First-principles data

zinc-blende SiGe in F-43m, vacancy of Si, an ordered alloy, charge +1, spin 1/2, about C3v symmetry, nucleus: Ge with 3 Si at 2.40 to 2.42 Å, 3.78 Å from the atom with the most spin, mean of 3 alike by HSE (remark: sensitive to the k-mesh; rough, as it's sensitive to the k-mesh; the isotropic part lacks core polarization) -> isotropic component of the germanium-73 hyperfine tensor -21.7 MHz, ⁷³Ge anisotropic hf coupling A_aniso (A∥ = A_iso + 2A_aniso) -1.99 MHz